Computed values

[transition-state theory on ωB97M-V//r2SCAN+rVV10] amorphous SiO2 with 4.1 OH per nm², reaction O-H* + Ru(tmm)(CO)3 → O-Ru(CO)3(tmm·H)* (Ru(tmm)(CO)3 = tricarbonyl(trimethylenemethane)ruthenium) at a full inhibitor layer of butyl(dimethylamino)dimethylsilane (bound by SiMe2(nBu)(NMe2) + H* → SiC6H15* + C2H7N; 2.1 per nm²), 1.45 nm² cell, gas at 10 Pa (remark: not checked against measurements; from a constrained structure, not a true saddle; one patch of a glass that a learned potential made; the product can fall back, so it assumes a further step that takes 1 s; the slab has a lower form; with estimated vibrations): log₁₀ of the net reaction rate per surface site (s⁻¹) at 150 °C, side reactions ignored = -15.5, log₁₀ of the net reaction rate per surface site (s⁻¹) at 250 °C, side reactions ignored = -14.7, log₁₀ of the net reaction rate per surface site (s⁻¹) at 350 °C, side reactions ignored = -14.7
[transition-state theory on r2SCAN+rVV10] amorphous Ta2O5 with 4.7×10¹⁴ OH/cm², reaction [C6H5N]H* + Ru(EtCp)2 → [C6H5N]Ru(EtCp)* + EtCpH (Ru(EtCp)2 = bis(ethylcyclopentadienyl)ruthenium) at a full inhibitor layer of aniline (bound by aniline + OH* → C6H6N* + H2O; 3.9 per nm²), less one molecule per cell,, 1.27 nm² slab cell, gas phase at 10 Pa (remark: not checked against measurements; crowded by its periodic images; one patch of a glass that a learned potential made; the slab has a lower form; with estimated vibrations): log₁₀ of the net reaction rate per surface site (s⁻¹) at 150 °C, side reactions ignored = -25.9, log₁₀ of the net reaction rate per surface site (s⁻¹) at 250 °C, side reactions ignored = -21.4, log₁₀ of the net reaction rate per surface site (s⁻¹) at 350 °C, side reactions ignored = -18.3
[transition-state theory on r2SCAN+rVV10] amorphous Al2O3 with 7.2×10¹⁴ OH/cm², reaction O-H* + MoO2Cl2 → O-MoO2Cl* + HCl at a full inhibitor layer of butanoic acid (bound by nPrCOOH + OH* → C4H7O2* + H2O; 4.5 per nm²), 1.11 nm² slab cell, gas phase at 10 Pa (remark: not checked against measurements; from a constrained structure, not a true saddle; one patch of a glass that a learned potential made; the constraint may raise the top; the slab has a lower form; the true top may be higher; with estimated vibrations): log₁₀ of the net reaction rate per surface site (s⁻¹) at 250 °C, side reactions ignored = -17.5, log₁₀ of the net reaction rate per surface site (s⁻¹) at 400 °C, side reactions ignored = -13.7, log₁₀ of the net reaction rate per surface site (s⁻¹) at 550 °C, side reactions ignored = -11.2
[transition-state theory on HSE06-D3(BJ)//r2SCAN+rVV10] (001)-oriented monoclinic HfO2 with an aminated surface of 3.8 NH2 bridges and 3.8 OH bridges per nm², reaction BuSH → SBu* + H* (by S-H scission; BuSH = butanethiol), 1.06 nm² slab cell, gas phase at 10 Pa (remark: r2SCAN+rVV10 missed its lab check on sticking probabilities; the product can fall back, so it assumes a further step that takes 1 s; the slab has a lower form; with estimated vibrations): log₁₀ of the net reaction rate per surface site (s⁻¹) at 150 °C, side reactions ignored = -2.9, log₁₀ of the net reaction rate per surface site (s⁻¹) at 250 °C, side reactions ignored = -5.0, log₁₀ of the net reaction rate per surface site (s⁻¹) at 350 °C, side reactions ignored = -6.5, log₁₀ of the net reaction rate per surface site (s⁻¹) at 450 °C, side reactions ignored = -7.6
[transition-state theory on rev-vdW-DF2//r2SCAN+rVV10] clean W(110), reaction HfCp(NMe2)3 → C11H22HfN3* + H* (by C-H scission; HfCp(NMe2)3 = (cyclopentadienyl)tris(dimethylamido)hafnium) at a full inhibitor layer of thiophene (bound by thiophene → C4H4S*; 2.7 per nm²), 1.48 nm² slab cell, gas phase at 10 Pa (remark: not checked against measurements; a product has no bond to the surface, and might desorb; assumes that the H is carried off; with estimated vibrations): log₁₀ of the net reaction rate per surface site (s⁻¹) at 150 °C, side reactions ignored = -9.0, log₁₀ of the net reaction rate per surface site (s⁻¹) at 250 °C, side reactions ignored = -8.6, log₁₀ of the net reaction rate per surface site (s⁻¹) at 350 °C, side reactions ignored = -8.4
[transition-state theory on ωB97M-V//r2SCAN+rVV10] amorphous Si3N4 with surface densities of 4.3 NH2 and 4.3 NH per nm², reaction Mo(MeCp)(CO)2(NO) → Mo(MeCp)(CO)(NO)* + CO (Mo(MeCp)(CO)2(NO) = dicarbonyl(methylcyclopentadienyl)(nitrosyl)molybdenum) at a full inhibitor layer of acetylacetone (enol) (bound by Hacac + NH2* → C5H7O2* + NH3; 3.4 per nm²), less one molecule per cell,, 1.16 nm² slab cell, gas phase at 10 Pa (remark: not checked against measurements; an unconfirmed saddle; its edge-sharing tetrahedra may be unusually reactive; one patch of a glass that a learned potential made; the slab has a lower form; with estimated vibrations): log₁₀ of the net reaction rate per surface site (s⁻¹) at 150 °C, side reactions ignored = -17.7, log₁₀ of the net reaction rate per surface site (s⁻¹) at 250 °C, side reactions ignored = -14.6, log₁₀ of the net reaction rate per surface site (s⁻¹) at 350 °C, side reactions ignored = -12.5
[transition-state theory on rev-vdW-DF2//r2SCAN+rVV10] clean Mo(110), reaction triazole → C2H3N3* (with its ring open; triazole = 1,2,4-triazole), 1.12 nm² slab cell, gas phase at 10 Pa (remark: this method missed its lab check on sticking probabilities): log₁₀ of the net reaction rate per surface site (s⁻¹) at 150 °C, side reactions ignored = 4.5, log₁₀ of the net reaction rate per surface site (s⁻¹) at 250 °C, side reactions ignored = 4.4, log₁₀ of the net reaction rate per surface site (s⁻¹) at 350 °C, side reactions ignored = 4.4, log₁₀ of the net reaction rate per surface site (s⁻¹) at 450 °C, side reactions ignored = 4.4
[transition-state theory on rev-vdW-DF2//r2SCAN+rVV10] clean Ru(0001), reaction HfCp(OMe)3 → C8H13HfO3* + H* (by C-H scission; HfCp(OMe)3 = (cyclopentadienyl)trimethoxohafnium) at a full inhibitor layer of acetylacetone (enol) (bound by Hacac → C5H7O2* + ½ H2; 2.5 per nm²), 1.57 nm² slab cell, gas phase at 10 Pa (remark: not checked against measurements; assumes that the H is carried off; the inhibitors move aside, over an unknown barrier; with estimated vibrations): log₁₀ of the net reaction rate per surface site (s⁻¹) at 150 °C, side reactions ignored = -10.3, log₁₀ of the net reaction rate per surface site (s⁻¹) at 250 °C, side reactions ignored = -9.5, log₁₀ of the net reaction rate per surface site (s⁻¹) at 350 °C, side reactions ignored = -9.0
[transition-state theory on r2SCAN+rVV10] clean Cu(111), reaction [C6H6N]* + HfCpCl3 → Cl* + [C6H6N]Hf(C5H5)Cl2 (HfCpCl3 = trichloro(cyclopentadienyl)hafnium) at a full inhibitor layer of aniline (bound by aniline → C6H6N* + ½ H2; 5.4 per nm²), 1.48 nm² slab cell, gas phase at 10 Pa (remark: not checked against measurements; a surface atom is drawn up, over an unknown barrier; an inhibitor lifts off the surface, over an unknown barrier; from a constrained structure, not a true saddle; includes a rearrangement of the surface; the separated products may be too high; the top may be a constrained point on the way into the layer; the true top may be higher; with estimated vibrations): log₁₀ of the net reaction rate per surface site (s⁻¹) at 150 °C, side reactions ignored = -21.0, log₁₀ of the net reaction rate per surface site (s⁻¹) at 250 °C, side reactions ignored = -17.1, log₁₀ of the net reaction rate per surface site (s⁻¹) at 350 °C, side reactions ignored = -14.6
[transition-state theory on ωB97M-V//r2SCAN+rVV10] amorphous MoO3 with 4.1 OH per nm² (a model of molybdenum's native oxide), reaction Hf(NO3)4 → Hf(NO3)3* + NO3*, 1.46 nm² cell, gas at 10 Pa (remark: r2SCAN+rVV10 missed its lab check on sticking probabilities; a higher saddle may lie on the way; an unconfirmed saddle; an upper limit; one patch of a glass that a learned potential made; other bonds change too; the product can fall back, so it assumes a further step that takes 1 s; with estimated vibrations): log₁₀ of the net reaction rate per surface site (s⁻¹) at 150 °C, side reactions ignored = -17.5, log₁₀ of the net reaction rate per surface site (s⁻¹) at 250 °C, side reactions ignored = -17.0, log₁₀ of the net reaction rate per surface site (s⁻¹) at 350 °C, side reactions ignored = -16.6, log₁₀ of the net reaction rate per surface site (s⁻¹) at 450 °C, side reactions ignored = -16.4